Computed values

| Formula | Space group | Case | Theory | Result |
|---|---|---|---|---|
| NbWHfC3 | P3m1 | - | PET-MAD-S 1.6 (machine-learned potential) | Hill shear modulus 70.37 GPa; Hill-averaged Young's modulus 188.9 GPa; elastic stiffness coefficient c<sub>11</sub> 303.0 GPa; elastic stiffness coefficient c<sub>12</sub> 166.2 GPa; elastic stiffness coefficient c<sub>13</sub> 138.5 GPa; elastic stiffness coefficient c<sub>33</sub> 302.9 GPa |
| AgPbP | R3m | - | DFT-PBEsol | Hill shear modulus 13.15 GPa; Hill-averaged Young's modulus 35.61 GPa; elastic stiffness coefficient c<sub>11</sub> 54.16 GPa; elastic stiffness coefficient c<sub>12</sub> 17.44 GPa; elastic stiffness coefficient c<sub>13</sub> 24.53 GPa |
| half-Heusler LuNiSb | F-43m | at 4 GPa | DFT-PBEsol | Hill shear modulus 74.14 GPa; Hill-averaged Young's modulus 185.7 GPa; elastic stiffness coefficient c<sub>11</sub> 241.4 GPa; elastic stiffness coefficient c<sub>12</sub> 66.75 GPa; elastic stiffness coefficient c<sub>44</sub> 66.47 GPa |
| Sr5CaO6 | C2/m | - | rigid-ion Morse (force field) | Hill shear modulus 44.46 GPa; Hill-averaged Young's modulus 112.8 GPa; ν (Hill average) 0.269; polycrystalline longitudinal elastic wave velocity v<sub>l</sub> 5.388 km s⁻¹; transverse acoustic velocity v<sub>T</sub> in polycrystalline form 3.031 km s⁻¹; Debye temperature from elastic wave velocities 395.1 K |
| CdGa<sub>4</sub>Sb<sub>4</sub>Te | R3m | - | PET-OMAD-S (machine-learned potential) | Hill shear modulus 23.29 GPa; Hill-averaged Young's modulus 59.77 GPa; elastic stiffness coefficient c<sub>11</sub> 80.71 GPa; elastic stiffness coefficient c<sub>12</sub> 29.61 GPa; elastic stiffness coefficient c<sub>13</sub> 25.68 GPa; elastic stiffness coefficient c<sub>33</sub> 90.00 GPa |
| Mg<sub>4</sub>S<sub>2</sub>SeTe | I-42m | - | MACE-MPA-0 (machine-learned potential) | Hill shear modulus 17.27 GPa; Hill-averaged Young's modulus 46.23 GPa; elastic stiffness coefficient c<sub>11</sub> 62.08 GPa; elastic stiffness coefficient c<sub>12</sub> 42.09 GPa; elastic stiffness coefficient c<sub>13</sub> 40.50 GPa; elastic stiffness coefficient c<sub>33</sub> 59.05 GPa |
| Pb<sub>2</sub>Sb<sub>2</sub>O<sub>7</sub> | C2/m | - | SOGGA | Hill shear modulus 10.30 GPa; Hill-averaged Young's modulus 29.67 GPa; ν (Hill average) 0.441; polycrystalline longitudinal elastic wave velocity v<sub>l</sub> 3.899 km s⁻¹; transverse acoustic velocity v<sub>T</sub> in polycrystalline form 1.272 km s⁻¹ |
| In<sub>4</sub>AlN<sub>5</sub> | R3m | - | PET-OMAD-S (machine-learned potential) | Hill shear modulus 55.07 GPa; Hill-averaged Young's modulus 146.1 GPa; elastic stiffness coefficient c<sub>11</sub> 223.8 GPa; elastic stiffness coefficient c<sub>12</sub> 99.41 GPa; elastic stiffness coefficient c<sub>13</sub> 87.36 GPa; elastic stiffness coefficient c<sub>33</sub> 270.5 GPa |